Simulation summary

Within rev-vdW-DF2, NH-precovered Rh(111) (6.0 NH per nm²) with adsorbed RhH(CO)4 (A = 1.01 nm²) (remark: a bond is so stretched that an adsorbate may be little more than its pieces; the layer rearranges into a higher form than its reference, and a lower one may exist; an adsorbed state may be short-lived; it may split as it lands) is found to have a q_Bader(ads) of -0.79 e, a Δφ on adsorption of 1.26 eV and a highest unscaled harmonic adsorbate frequency ω_max of 2002 cm-1. COOH adsorbed on Mo(110) precovered with 2.7 N(CH3)2 per nm² (1.12 nm² cell) was studied in rev-vdW-DF2, where its q_Bader(ads) equals -0.95 e, its Δφ on adsorption equals 0.07 eV and its highest unscaled harmonic adsorbate frequency ω_max equals 3560 cm-1.